Calculated properties

Compound & Space group & Case & Functional & 50% quantile of the κL-weighted phonon frequency distribution [1/cm] & 90% quantile of the κL-weighted phonon frequency distribution [1/cm] \\
\hline
6H-perovskite ZnBa₃Sb₂O₉ & - & absolute temperature 600 K & DFT-r2SCAN & 80 & 427 \\
PtP₂O₇ & P2₁/c, #14 & absolute temperature 300 K & DFT-r2SCAN & 51 & 122 \\
Co₅NiS₈ & F4̄3m, #216 & absolute temperature 600 K & DFT-r2SCAN & 76 & 179 \\
RhGaO₃ & R3̄, #148 & absolute temperature 300 K & DFT-r2SCAN & 79 & 190 \\
RuGdO₄ & P1̄, #2 & absolute temperature 600 K & DFT-r2SCAN & 58 & 227 \\
BaLa₂IrO₈ & P2/m, #10 & absolute temperature 600 K & DFT-r2SCAN & 60 & 320 \\
ordered Hg₀.₅Cd₀.₅S & Pna2₁, #33 & absolute temperature 300 K & r2SCAN+rVV10 & 34 & 103 \\
Zr₂MgO₅ & Cmcm, #63 & absolute temperature 300 K & DFT-r2SCAN & 59 & 185 \\
MnCuAg₂O₄ & P2/m, #10 & absolute temperature 300 K & r2SCAN+U & 92 & 257 \\
ScGe & Cmcm, #63 & absolute temperature 600 K & DFT-r2SCAN & 95 & 180 \\
GaPdF₆ & P1̄, #2 & absolute temperature 300 K & DFT-r2SCAN & 64 & 144 \\
CoTmCsS₃ & Cmcm, #63 & absolute temperature 600 K & r2SCAN+rVV10 & 52 & 123 \\
ZnCu₂O₄ & Fd3̄m, #227 & absolute temperature 600 K & DFT-r2SCAN & 72 & 205 \\
Al₂MgS₄ & R3̄m, #166 & absolute temperature 600 K & r2SCAN+rVV10 & 90 & 175 \\
ScTaO4 & P21/c & at 300 K & DFT-r2SCAN & 84 & 229 \\
Bi2Sn2Te5 & P-3m1 & at 300 K & r2SCAN+rVV10 & 32 & 89 \\